Within DFT-r2SCAN, Sr3InAlO6 in R-3c is found to have a formation energy of -2.85 eV/atom.

Y3Sc2S7 in Cm was studied in DFT-r2SCAN, where its electrons per atom (filled shells, Y 4d) equals 1.8, its electrons per atom (filled shells, Sc 3d) equals 1.7, its electrons per atom (filled shells, S 3p) equals 4.8 and its band centre from the Fermi level (filled shells, S 3p) equals -4.38 eV.

TiPt6Al in P4/mmm was studied in DFT-r2SCAN, where its states at the Fermi level per eV per atom of its element (Ti 3d) equals 0.23, its states at the Fermi level per eV per atom of its element (Pt 5d) equals 0.56 and its states at the Fermi level per eV per atom of its element (Al 3p) equals 0.11.

Within DFT-r2SCAN, Hf3Zr2In in Cmmm is found to have an interband ε2 (0.5 eV) of 68, an interband ε2 (0.75 eV) of 55, an interband ε2 (1 eV) of 48, an interband ε2 (1.25 eV) of 36, an interband ε2 (1.5 eV) of 29 and an interband ε2 (2 eV) of 18.

Within DFT-r2SCAN, MgPdZn11 in C2/m is found to have an interband ε2 (3 eV) of 12 and an interband ε2 (5 eV) of 3.3.

NiPd4 in I4/mmm was studied in DFT-r2SCAN, where its formation energy equals -0.02 eV/atom.

BiSbS3 in Pnma was studied in r2SCAN+rVV10 shifted to the HSE06 gap, where its calculated onset above band gap equals 0.23 eV, its onset of direct absorption at 10 per μm equals 2.35 eV, its direct absorption at 589 nm equals 1.9 per μm and its efficiency of an ideal solar cell 0.5 μm thick by direct absorption equals 20.3 %.

Within DFT-r2SCAN, SrSc2Pd9 in R-3m is found to have a field gradient Vzz (Sr) of 5.42 ×10²¹ V/m², a field gradient's asymmetry (Sr) of 0.00, a quadrupole coupling size (Sr) of 40.0 MHz, a highest NQR line (Sr) of 6.66 MHz, a field gradient Vzz (Sc) of 0.63 ×10²¹ V/m² and a field gradient's asymmetry (Sc) of 0.00.